First-principles data

r²SCAN predicts that the (010) surface plane of triclinic Ca<sub>6</sub>I<sub>10</sub>Pt (space group P-1, triclinic) has an adsorption energy of intact H<sub>2</sub> (r²SCAN) of -0.13 eV.
r²SCAN predicts that the (0001) surface plane of hexagonal AgNb<sub>3</sub>S<sub>6</sub> (space group P6<sub>3</sub>/mcm, hexagonal) has an adsorption energy of intact H<sub>2</sub> (r²SCAN) of -0.35 eV.